Computed values

Calculations on ZrHfSi2 (space group No. 31) with PET-OMAD-S (machine-learned potential) yield an average volume per atom of 17.0 Å³/atom.